gas-phase ion-pair formation e⁻ + NMe2Pr → CH2NMe2⁺ + C2H5⁻ + e⁻, parent molecule: N,N-dimethylpropylamine; r²SCAN-D4//ωB97X-D3(BJ) (remark: not checked against measurements); 0 K thermochemical threshold energy: 9.09 eV
the gas-phase dissociative ionization e⁻ + C2HF5 → CF3⁺ + CHF2 + 2 e⁻, parent molecule: pentafluoroethane; ωB97M-V//ωB97X-D3(BJ); 0 K thermochemical threshold energy: 13.04 eV
gas-phase dissociative electron attachment e⁻ + InH2(NEtMe) → InH2 + NEtMe⁻; PBE0-D3(BJ)//ωB97X-D3(BJ) (remark: not checked against measurements); 0 K thermochemical threshold energy: 2.04 eV
gas-phase dissociative ionization e⁻ + CH3CF=CH2 → CH2=CF + CH3⁺ + 2 e⁻, parent molecule: 2-fluoropropene; PBE0-D3(BJ)//ωB97X-D3(BJ); 0 K thermochemical threshold energy: 14.44 eV
gas-phase dissociative electron attachment e⁻ + Co(NMe2)2 → Co(NMe2) + NMe2⁻; B2GP-PLYP-D3(BJ)//ωB97X-D3(BJ) (remark: not checked against measurements; a ground state's spin is unsure); 0 K thermochemical threshold energy: 2.72 eV
electron-induced heterolytic cleavage SiHBr<sub>3</sub> → SiHBr<sub>2</sub>⁺ + Br⁻ in the gas phase; CCSD(T)//ωB97X-D3(BJ) (remark: not checked against measurements); 0 K thermochemical threshold energy: 8.21 eV
gas-phase dissociative ionization e⁻ + Rh(Me-amd)(cod) → Rh(cod)⁺ + Me-amd + 2 e⁻, Me-amd: N,N'-dimethylacetamidinato, cod: 1,5-cyclooctadiene; B2GP-PLYP-D3(BJ)//ωB97X-D3(BJ) (remark: not checked against measurements); 0 K thermochemical threshold energy: 10.09 eV
the gas-phase dissociative electron attachment e⁻ + 1-C6H12 → CH3CH2CH2CHCHCH2 + H⁻, parent molecule: 1-hexene; CCSD(T)//ωB97X-D3(BJ) (remark: not checked against measurements); 0 K thermochemical threshold energy: 2.89 eV
electron-induced heterolytic cleavage TiOCl<sub>2</sub> → TiOCl⁺ + Cl⁻ in the gas phase; r²SCAN-D4//ωB97X-D3(BJ) (remark: not checked against measurements); 0 K thermochemical threshold energy: 9.03 eV
electron-induced heterolytic cleavage TaO(NH<sub>2</sub>) → Ta(NH<sub>2</sub>)⁺ + O⁻ in the gas phase; B2GP-PLYP-D3(BJ)//ωB97X-D3(BJ) (remark: not checked against measurements; a ground state's spin is unsure); 0 K thermochemical threshold energy: 13.65 eV
electron-induced heterolytic cleavage C<sub>2</sub>H<sub>5</sub>Br → CH<sub>3</sub>CHBr⁺ + H⁻ in the gas phase, parent molecule: bromoethane; B2GP-PLYP-D3(BJ)//ωB97X-D3(BJ) (remark: not checked against measurements); 0 K thermochemical threshold energy: 11.32 eV
loss of H⁻ from TeH(CF<sub>3</sub>) on gas-phase electron attachment to leave neutral Te(CF<sub>3</sub>); B2GP-PLYP-D3(BJ)//ωB97X-D3(BJ) (remark: not checked against measurements); 0 K thermochemical threshold energy: 2.14 eV
electron-induced ion-pair dissociation of gaseous CF<sub>3</sub>CH<sub>2</sub>OH into OH⁻ and rearranged CF<sub>3</sub>CH<sub>2</sub>⁺, parent molecule: 2,2,2-trifluoroethanol; PBE0-D3(BJ)//ωB97X-D3(BJ) (remark: not checked against measurements); 0 K thermochemical threshold energy: 11.28 eV
gas-phase dissociative electron attachment e⁻ + MoEt → Mo⁻ + C2H5; B2GP-PLYP-D3(BJ)//ωB97X-D3(BJ) (remark: not checked against measurements); 0 K thermochemical threshold energy: 1.35 eV
the gas-phase ion-pair formation e⁻ + BClBr2 → BBr2⁺ + Cl⁻ + e⁻; ωB97M-V//ωB97X-D3(BJ) (remark: not checked against measurements); 0 K thermochemical threshold energy: 8.55 eV
the gas-phase dissociative ionization e⁻ + Co(C2H4)2 → Co(C2H4) + C2H4⁺ + 2 e⁻; B2GP-PLYP-D3(BJ)//ωB97X-D3(BJ) (remark: not checked against measurements; a ground state's spin is unsure); 0 K thermochemical threshold energy: 11.82 eV
the gas-phase dissociative electron attachment e⁻ + RhO(OH) → Rh(OH) + O⁻; ωB97M-V//ωB97X-D3(BJ) (remark: not checked against measurements; unsure, as CCSD(T) disagrees); 0 K thermochemical threshold energy: 2.39 eV
electron-induced heterolytic cleavage TaF<sub>3</sub>Cl<sub>2</sub> → TaF<sub>3</sub>Cl⁺ + Cl⁻ in the gas phase; B2GP-PLYP-D3(BJ)//ωB97X-D3(BJ) (remark: not checked against measurements); 0 K thermochemical threshold energy: 8.15 eV
gas-phase dissociative ionization e⁻ + GaMe(OH)2 → GaMe(OH) + OH⁺ + 2 e⁻; CCSD(T)//ωB97X-D3(BJ) (remark: not checked against measurements); 0 K thermochemical threshold energy: 17.51 eV
the gas-phase dissociative ionization e⁻ + As(NH2)3 → As(NH2)2 + NH2⁺ + 2 e⁻; r²SCAN-D4//ωB97X-D3(BJ) (remark: not checked against measurements); 0 K thermochemical threshold energy: 13.88 eV
the gas-phase dissociative ionization e⁻ + SiMe3(CF3) → SiMe2(CF3)⁺ + CH3 + 2 e⁻; B2GP-PLYP-D3(BJ)//ωB97X-D3(BJ) (remark: not checked against measurements); 0 K thermochemical threshold energy: 11.16 eV
the gas-phase dissociative ionization e⁻ + Ir(OMe) → Ir + OCH3⁺ (rearranged) + 2 e⁻; B2GP-PLYP-D3(BJ)//ωB97X-D3(BJ) (remark: not checked against measurements); 0 K thermochemical threshold energy: 10.03 eV
gas-phase dissociative electron attachment e⁻ + Ti(NHMe)(OMe)3 → Ti(OMe)3⁻ + NHMe; B2GP-PLYP-D3(BJ)//ωB97X-D3(BJ) (remark: not checked against measurements); 0 K thermochemical threshold energy: 3.32 eV
loss of H⁻ from InH<sub>2</sub> on gas-phase electron attachment to leave neutral InH; PBE0-D3(BJ)//ωB97X-D3(BJ) (remark: not checked against measurements); 0 K thermochemical threshold energy: 0.84 eV
gas-phase electron-impact dissociative ionization InH + e⁻ → In⁺ + H + 2e⁻; PBE0-D3(BJ)//ωB97X-D3(BJ) (remark: not checked against measurements); 0 K thermochemical threshold energy: 8.19 eV
gas-phase dissociative ionization e⁻ + MoCp(NH2)2 → Mo(NH2)2 + Cp⁺ + 2 e⁻; B2GP-PLYP-D3(BJ)//ωB97X-D3(BJ) (remark: not checked against measurements; a ground state's spin is unsure); 0 K thermochemical threshold energy: 11.75 eV
gas-phase dissociative ionization e⁻ + GeMeI3 → GeI3⁺ + CH3 + 2 e⁻; PBE0-D3(BJ)//ωB97X-D3(BJ) (remark: not checked against measurements); 0 K thermochemical threshold energy: 10.49 eV
Se(OH)⁻ formation by electron attachment to gas-phase SeO(OH) with loss of a neutral oxygen atom; ωB97M-V//ωB97X-D3(BJ) (remark: not checked against measurements); 0 K thermochemical threshold energy: 2.32 eV
gas-phase ion-pair formation e⁻ + Rh(PMe3) → Rh⁻ + PMe3⁺ + e⁻; ωB97M-V//ωB97X-D3(BJ) (remark: not checked against measurements; an atom's spin-orbit lowering may be too small); 0 K thermochemical threshold energy: 9.01 eV
Ag(NH<sub>3</sub>)⁺ formation from gas-phase AgCl(NH<sub>3</sub>) (e⁻ + AgCl(NH<sub>3</sub>) → Ag(NH<sub>3</sub>)⁺ + Cl + 2e⁻); ωB97M-V//ωB97X-D3(BJ) (remark: not checked against measurements); 0 K thermochemical threshold energy: 9.94 eV
electron-induced heterolytic cleavage PHBr<sub>2</sub> → PBr<sub>2</sub>⁺ + H⁻ in the gas phase; B2GP-PLYP-D3(BJ)//ωB97X-D3(BJ) (remark: not checked against measurements); 0 K thermochemical threshold energy: 10.84 eV
electron-impact cracking of MnBr(CO)₂ gas to Mn(CO)₂⁺ + Br + 2e⁻; ωB97M-V//ωB97X-D3(BJ) (remark: not checked against measurements); 0 K thermochemical threshold energy: 10.03 eV